Simulation summary

Compound, Theory, Minimum interfacial distance [angstrom], Interface dipole [eV]
hexagonal WN(10-10)/orthorhombic LaOS(201), r²SCAN+rVV10, 1.78, 1.49